DFT results

Q: What does DFT-PBE give for KCrO2 in P63/mmc?
A: The formation enthalpy is -1.76 eV per atom.

Task: estimate the hybrid DFT (HSE06) result for M-dysprosium orthotantalate.
Answer: density 9.24 g/cm³ and ΔE vs. competing phases 6 meV atom⁻¹

Task: estimate the DFT (r2SCAN) result for Eu₂BS₃Br in Ama2.
Answer: formation enthalpy -1.65 eV per atom

Q: What does DFT-PBE give for CsFe₂O₃Cl in R3m?
A: The volume is 25.6 A^3/atom.

In the lab, LuBO3 (phase not stated) shows a density of 6.9 g/cm³.
Q: What does DFT-PBEsol give for beta-lutetium orthoborate?
A: The density is 6.94 g/cm³.

Task: estimate the r2SCAN+rVV10 result for Rb(HF)F·H₂O in Cc.
Answer: density 2.93 g/cm³ and E_coh 3.62 eV per atom

Q: What does DFT-PBE give for CaS₂O₇ (calcium disulfate) in P2₁?
A: The volume is 17.7 A^3/atom.

Task: estimate the an optimally tuned hybrid (PBE-based) result for RbK3Pt2Te4 in Pmm2.
Answer: tuned short-range exact-exchange mixing parameter 34.2 % and Wannier spread Ω of the orbital used for tuning 3.13 Å²

Q: What does DFT-PBE give for MgMn₂F₆ in C2/m?
A: The magnetization M is 0.56 μB per atom.

Q: What does r2SCAN+rVV10 give for FeTaCl₇ in P4₂/mmc?
A: The volume is 26.1 A^3/atom.

Task: estimate the r2SCAN+rVV10 result for RbAlMoI₇ in P2₁.
Answer: maximum local magnetic moment 2.15 μB, net magnetization 0.00 T and energy by which FM order is favored over the best competing order -219 meV per magnetic atom

Q: What does r2SCAN+U give for CsKCo₂O₄ in P4mm?
A: The magnetization M is 0.00 μB per atom.